Crystal	Space group	Functional	Wavenumber of the lowest-lying optical phonon at the Brillouin zone centre (negative if imaginary) [cm⁻¹]
trigonal InS3Sn	P-31m	HSE06+D3(BJ)	56.67
trigonal GaO3Pb	P-31m	DFT (r2SCAN)	53.93